compound, symmetry, case, method, remark, result
Ru on Pt's site in free-standing monolayer 1T-PtS2, -, -, dielectric-dependent range-separated hybrid r²SCAN, -, most stable charge with Fermi level in mid gap 0.00 e; highest stable charge 1 e; lowest stable charge -1 e
gaseous SiMe2Cl2, -, name: dichlorodimethylsilane, ωB97M-V//ωB97X-D3(BJ), -, change in the cation's energy on relaxing from the neutral's geometry -0.55 eV
amorphous indium zinc oxide with an atomic In:Zn ratio of 1:3, -, "Zn atom (bonded to 4 O; 2.62 Å from the defect) at interstitial H (charge -1; as H on metal; nearest metals In at 2.0 Å, In at 2.1 Å, Zn at 2.4 Å, Zn at 2.6 Å and Zn at 2.7 Å)", HSE06 on r²SCAN geometries, such values missed their lab check; a learned potential made the glass; usually not the lowest form at this charge, quadrupole coupling C_Q of ⁶⁷Zn 14.8 MHz
surface step CH3C(CH)OH* + O* → CH3C(C)OH* + OH* on the (0001) face of ruthenium, -, -, optB88-vdW//rev-vdW-DF2, not checked against measurements, reaction energy (each species adsorbed separately) 0.25 eV
"polar orthorhombic (Pca2_1) Hf0.5Zr0.5O2, Gd on 3.12% of cation sites, Sc on 3.12% of cation sites, compensating O vacancies on 1.56% of O sites", -, "zero external stress, single Hf15Zr15GdScO63 SQS cell, concerted ferroelectric switching via tetragonal geometry", r²SCAN+rVV10, -, mean travel of the anions relative to the cations 0.527 Å; effective charge of an anion over its travel -1.96 e
Os, P63/mmc, "free-standing 0.43 nm thick (0001) film, 2 atomic layers", PBEsol + non-self-consistent spin-orbit coupling on rescaled r²SCAN geometries, -, density of states at the Fermi level 1.05 states/(eV atom)
thermal Ir ALD on Ir(111) using Ir(EtCp)(CO)2 followed by CH3CH2OH, -, "doses: 10 Pa for 2 s then 100 Pa for 10 s, with 5 s purges", a mean-field microkinetic model on r²SCAN+rVV10//rev-vdW-DF2 (worse than guessing on published processes), "this model missed its lab check; the precursor already loosens a ligand as it lands; the model has no sink for the precursor's carbon, so any that stays limits growth; no growth of Ir, with solid C favoured; that may be false, as this functional puts deposition too far uphill; not yet steady", net Ir growth per cycle (100 °C) 0.00 atoms/nm²; net Ir growth per cycle (300 °C) 0.15 atoms/nm²
Ir2Al9, P21/c, "r2SCAN-relaxed structure, a < b < c", LAK, -, "product ρλ of resistivity and mean free path (constant mean free path, from the conductivity's mean over directions) 29.9 ×10⁻¹⁶ Ω m²"
Si-terminated fluorite NiSi2(111) under a thin melt-quenched Ru layer, -, "layer of 30 atoms per nm², mean of 2 samples, cut with its top layer 0.78 Å above the next (Ni) layer, 151 Å² surface cell", PBEsol + Boltzmann transport, "the same calculation in r2SCAN missed its lab check on pure metals; a learned potential made the layer; so thin a layer can crystallize, which makes the result depend on the cell", "diffuseness 1 - p of electron scattering (share of drift momentum lost, 0 if specular) 0.740; added resistivity times thickness per surface of a thick film 20.97 μΩ cm nm"
surface step SiH4* + F* ⟶ SiH3* + HF* on RuSi(110) with the CsCl structure and mixed Ru/Si termination, -, -, RPBE//rev-vdW-DF2, not checked against measurements, reaction energy (each species adsorbed separately) 0.70 eV
the gas-phase dissociative electron attachment e⁻ + PH2(vinyl) → PH2⁻ + C2H3, -, -, PBE0-D3(BJ)//ωB97X-D3(BJ), not checked against measurements, thermochemical threshold energy at 0 K 2.22 eV
reaction TaNI* → TaN* + I* on N-terminated ε-TaN(10-11), -, -, RPBE//rev-vdW-DF2, -, activation barrier from the adsorbed reactant 0.37 eV
isolated Mo adatom on Ta(110) with 0.25 ML of Mo substituted into the surface layer, -, -, r²SCAN+rVV10, this method missed its lab check on metal adatoms; the added element's arrangement is assumed, adsorption energy from the free atom (negative if bound) -5.044 eV
surface-hydroxylated m-HfO2(-111) (2.3 OH_t and 2.3 OH_br per nm²), -, "F atom (in C2F3O2; bonded to C; one of 3 alike) of the adsorbed product of the step OH* + CF3COOH → O2CCF3* + H2O, coverage 0.76 × 10¹⁴ cm⁻²", HSE06 ΔSCF on r²SCAN+rVV10 geometries, "its lab check passed, but had no case like this; the product may have lower forms", "core-level F 1s binding energy (from the vacuum level of the adsorbate-free surface, calibrated to one measured line) 693.52 eV"
"atomic O adsorbed on hydroxylated β-Ga2O3(010), with 5.8 terminal OH and 5.8 bridging OH per nm²", -, coverage of 0.73 × 10¹⁴ cm⁻², r²SCAN+rVV10, "at best metastable, as a reacted form is lower in r2SCAN+rVV10; a bond of the surface opens", net Bader charge on the adsorbate -0.78 e; vacuum level shift on adsorption 0.15 eV; magnitude of the adsorbate's Hirshfeld spin moment 0.00 μB
hexagonal lanthanum sesquioxide, -, "Bi(La) center, optimal growth conditions for doping, Bi at -1.83 eV and La at -7.53 eV on a chemical-potential scale where the pure elements are 0", r²SCAN with HSE06 band edges, not checked against measurements, formation energy with Fermi level at valence band top (charge 0) 0.28 eV; formation energy with Fermi level at valence band top (charge -1) 4.61 eV; formation energy with Fermi level at valence band top (charge -2) 8.40 eV; formation energy with Fermi level at valence band top (charge -3) 12.54 eV; formation energy with Fermi level at valence band top (charge -4) 16.87 eV; formation energy with Fermi level in mid gap 0.28 eV
addition of one CN⁻ ligand to [Ag(H2O)4]⁺ in water to form neutral [Ag(CN)(H2O)] with loss of 3 H2O, -, "ligand, in any protonation state: cyanide", PBE0-D3(BJ)/SMD//B3LYP-D4 with 12 explicit outer waters, the same calculation in ωB97M-V/SMD missed its lab check; the method's mean absolute error on like measurements is 2.2 log units, log10 of the binding constant at 25 °C 13.1
shorted FeCAP made of (111)-oriented Pca21 Hf0.5Zr0.5O2 and Ru(0001) electrodes, -, "6 cation planes thick, ordered alloy, hcp Ru strained to fit the film, abrupt single-domain model, polarization counted from cubic fluorite, with Al in place of all the outermost cations and 1/2 O removed for each outermost cation at its top interface, polarized toward the top interface", PBEsol on r²SCAN+rVV10 geometries, not checked against measurements, out-of-plane electric field in the film (negative if it opposes the polarization) 0.2 MV/cm
anatase TiO2 with 3 Ti replaced by Ga plus 1 Ga interstitial per 16 f.u., -, "most stable configuration found, fully relaxed cell, P1 symmetry, ideal anatase axes with a ≤ b", PBEsol, "not checked against measurements; the cell is polar, so this may be a frozen ferroelectric's response; includes local shifts around the defects", ionic polarization from formal charges 7.6 μC/cm²
ZnTe, F-43m, "Ti on Zn's site, with the pure elements as reservoirs", rev-vdW-DF2 with HSE06 band edges, not checked against measurements, formation energy with Fermi level in mid gap 0.91 eV; most stable charge with Fermi level in mid gap 0.00 e
AuCl⁺ formation from gas-phase AuCl2 (e⁻ + AuCl2 → AuCl⁺ + Cl + 2e⁻), -, -, ωB97M-V//ωB97X-D3(BJ), not checked against measurements, thermochemical threshold energy at 0 K 12.63 eV
the gas-phase dissociative electron attachment e⁻ + VI4 → VI3⁻ + I, -, -, ωB97M-V//ωB97X-D3(BJ), "not checked against measurements; unsure, as CCSD(T) disagrees", thermochemical threshold energy at 0 K -2.28 eV
amorphous InGaZnO4 with a low mass density of 5.24 g cm⁻³, -, "Ga atom (bonded to 4 O; 3.81 Å from the defect) at an O vacancy holding one H (charge +1; as H on metal; the missing O was bonded to 2 Ga and 1 Zn; nearest metals Ga at 1.7 Å, Ga at 1.8 Å, Zn at 3.4 Å, Ga at 3.9 Å and In at 3.9 Å)", r2SCAN, such values missed their lab check; a learned potential made the glass, quadrupole coupling C_Q of ⁷¹Ga -7.3 MHz; field-gradient asymmetry η 0.25
surface decomposition of SiH2I* to SiH2* + I* on the Si termination of NbSi2(10-12), -, -, RPBE//rev-vdW-DF2, not checked against measurements; a bond is so stretched that an adsorbate may be little more than its pieces, reaction energy (each species adsorbed separately) -0.51 eV